At the hybrid DFT (HSE06) level, a Sn-on-Mo substitution (Sn(Mo)) in 2H-MoTe2 (using elemental reference phases for the atomic chemical potentials) (remark: a hybrid suits this metal reservoir poorly; not checked against measurements) shows a midgap formation energy of 2.92 eV, an equilibrium charge state for a mid-gap Fermi level of -1 e, a formation energy at the VBM for charge state +1 of 2.93 eV, a formation energy at the VBM for charge state 0 of 3.08 eV, a formation energy at the VBM for charge state -1 of 3.52 eV and a formation energy at the VBM for charge state -2 of 4.61 eV.